Computed values

When a neutral Se-on-Te antisite (site 1 of 4) in Pb4Sn4Se3Te5 in Cm (32-atom cell, from the pure elements) is calculated with PET-OMat-S (machine-learned potential), the energy of formation is -0.28 eV.

When a two-dimensional (2D) nanosheet of Zr4Se3Te5 in Pm, monoclinic (thickness of 2 layers) is calculated with r²SCAN+SOC, the work function Φ is 4.97 eV.

When a substitutional copper impurity at the nickel site (site 1 of 3) in Ni5AuAgIn5 in Cm, monoclinic (substitution level 1/15) is calculated with DFT-r2SCAN, the average DOS within approximately ±0.4 eV of the Fermi level is 0.468 states/eV per atom.

We ran r²SCAN+D4 on a Sr4CaO5(110) slab in I4/m, tetragonal (16.9-Å-thick slab) and found that its conduction band minimum below the vacuum level is 0.81 eV.

We ran DFT-HSE06 on BaSrIrBiO6 in P1 and found that its average volume per atom is 14.8 Å³ per atom.

We ran r²SCAN+D3(BJ) on a substitutional iodine impurity at the selenium site (next to 3 Sn) in TaSn3S4Se4 in P2/m, monoclinic (substitution level 1/8) and found that its ΔE_sub is 0.21 eV.

We ran DFT-r2SCAN on Ba3SrZn3F14 in P31m and found that its average volume per atom is 14.9 Å³ per atom.

When the (111) surface of Mg6Bi2N in Fm-3m (20.8 Å film) is calculated with DFT-PBEsol, the calculated bandgap is 0.00 eV.

When MgGaAlO4 in Imma, orthorhombic is calculated with DFT-HSE06, the calculated bandgap is 5.73 eV.

We ran BLYP on neutral hydrogen in an interstitial position in Fe8Al in I4/mmm, tetragonal (27-atom supercell) and found that its average DOS within approximately ±0.4 eV of the Fermi level is 1.004 states/eV per atom, its near-EF spin polarization is -0.78 %, its total magnetic moment per cell is 50.3 μ_B and its largest atomic spin magnetic moment is 2.250 μ_B.

We ran DFT-HSE06 on the (010) facet of V3S4 (trivanadium tetrasulfide) in C2/m, monoclinic (6.4-Å-thick slab) (remark: not the ground state; doubtful: the cells may differ in a second way, such as a distortion that only some of them made, so their differences needn't come from the stated change) and found that its calculated bandgap is 1.04 eV.

We ran PET-OMAD-S (machine-learned potential) on In5Te2SeS2 in R-3m, rhombohedral and found that its bulk modulus K is 52 GPa.

When a Co4Ga3Ge(110) slab in P4/mmm, tetragonal (6.0-Å-thick slab) is calculated with DFT (LDA), the average DOS within approximately ±0.2 eV of the Fermi level is 0.696 states/eV per atom, the near-EF spin polarization is -1.00 % and the largest atomic spin magnetic moment is 0.029 μ_B.

We ran r²SCAN+rVV10 on CdHg3Ge2Te8 in C2, monoclinic (remark: doubtful: it includes the strain energy of another functional's geometry) and found that its mixing energy relative to Hg2GeTe4 and Cd2GeTe4 in the I-42m structure is 0.614 meV per atom.

We ran DFT-HSE06 on Sn substituting for As (site 2 of 6) in In4Ga3As6Sb in Cm (1 in 18) and found that its calculated occupied-unoccupied gap is 0.000 eV.

We ran DFT-r2SCAN on a Ba2CdB2O6(100) slab in C2/m, monoclinic (8.5-Å-thick slab) and found that its VBM depth below vacuum is 4.29 eV.

When Se substituting for P in Zr5P2S4 in R-3m (1 in 6) is calculated with DFT (LDA) (remark: doubtful: it includes the strain energy of another functional's geometry), the ΔE_sub is 0.55 eV.

We ran r²SCAN+rVV10 on a substitutional oxygen impurity at the fluorine site in FeZrF6 in Fm-3m, cubic (16.7% O substitution) and found that its total magnetic moment per cell is 5 μ_B and its largest atomic spin magnetic moment is 4.222 μ_B.

When neutral argon in an interstitial position in Au7Ag2 in P-31m, trigonal (gold-rich, 27 atoms/cell) is calculated with DFT-r2SCAN, the energy of formation is 8.47 eV.

When the (110) surface of NaBH3 in P-1 (11.2 Å film) is calculated with r²SCAN+D3(BJ), the conduction band minimum below the vacuum level is 0.42 eV.

We ran DFT (LDA) on purple plague (AuAl2) and found that its average DOS within approximately ±0.4 eV of the Fermi level is 0.292 states/eV per atom.

We ran vdW-DF-cx on MgCd7Se6Te2 in C2, monoclinic and found that its calculated largest gap near EF is 0.573 eV and its calculated occupied-unoccupied gap is 0.573 eV.

We ran DFT-r2SCAN on a (101) surface slab of PdAuAl4 (parent-cubic {111} orientation, thickness of about 14 Å, with replacement of the outermost aluminum by indium) and found that its calculated bandgap is 0.00 eV.

We ran DFT-PBEsol on a CsRb2LaF6(010) slab in C2/m, monoclinic (14.0-Å-thick slab) and found that its surface energy is 0.17 J/m^2.